DFT results

crystal, symmetry, system, functional, remark, result, measured
K6Au2Si3Ge5, Pm, -, WC, -, theoretical bandgap energy 0.6 eV, -
MnCo3, P4/mmm, "(110) surface, 5.9 Å film", GGA-PBEsol, -, workfunction 4.9 eV, -
tetragonal YOF, P4/nmm, "(100) surface, 3.8 Å film", LDA, doubtful: it includes the strain energy of another functional's geometry, surface energy 1.0 J m⁻², -
wolframite nickel(II) tungstate, -, "neutral antisite tungsten on the nickel sublattice, periodic cell with 24 atoms", r²SCAN, not the ground state; doubtful: the result may have an error that comes from the set-up or the analysis, maximum site-projected spin moment 1.563 μ_B, -
LiCo3Fe3Si4, R3m, -, PET-OMat-S (machine-learned potential), -, GH 82.66 GPa; polycrystalline Young's modulus (Hill) 214.6 GPa; C11 309.7 GPa; C12 137.7 GPa; C13 89.99 GPa; C33 339.7 GPa, -
AlBN2(010) surface, Cm, 8.1-Å-thick slab, GGA-PBEsol, -, ionization energy 4.8 eV, -
MgCd2Se3, P3m1, "substitutional arsenic on the selenium site (site 2 of 6), 1-in-18 replacement", GGA-PBE, "doubtful: the moment doesn't fit the electron count, so bands are partly filled on this k-mesh", M_tot per cell 0.556 μ_B; maximum site-projected spin moment 0.121 μ_B, -
wurtzite MgTe, P63mc, "(10-10) surface, 8.0 Å film", PET-OMAD-S (machine-learned potential), -, surface energy 0.3 J m⁻², -
Na2Mg2SbP, Cm, -, AM05, doubtful: it includes the strain energy of another functional's geometry, formation energy from the elements -0.3 eV per atom, -
Hf3CN2, P-3m1, "neutral nitrogen vacancy, supercell size: 24 atoms, reference: pure elements", r²SCAN, doubtful, formation energy E_f 3.9 eV, -
MoPI, P63mc, -, PBE+D3(BJ), -, B0 72 GPa, -
C11b niobium disilicide(001) surface, -, 16.4-Å-thick slab, GGA-PBEsol, -, theoretical bandgap energy 0.0 eV, "bulk NbSi2 (phase not stated): band gap 0 eV (metallic, no gap)"
silver subfluoride (Ag2F), P-3m1, "(11-20) surface, 7.4-Å-thick slab", r²SCAN, -, mean NN distance 2.428 angstrom; film thickness (nucleus to nucleus) 6.100 angstrom; smallest interatomic separation 2.411 angstrom, -
FeTi2S4(110) surface, C2/m, 9.5-Å-thick slab, RPBE, doubtful, workfunction 4.6 eV, -
NbVC, P3m1, -, SevenNet-l3i5 (machine-learned potential), -, B0 212 GPa, -
Sr3P4(010) surface, Fdd2, 8.6-Å-thick slab, GGA-PBEsol, -, ionization energy 3.2 eV, -